Computed values

formula; symmetry; case; theory; result
Ba₅P₂O₂; Ima2, orthorhombic; O-site N (NO); the study of a defect (r2SCAN+rVV10, along one configuration coordinate); "defect's Huang-Rhys factor 19.1; room-temperature width of the acceptor's emission band 0.37 eV"
MoTe16Se7O56; Cm; -; HSE06+D3; computed band gap 4.20 eV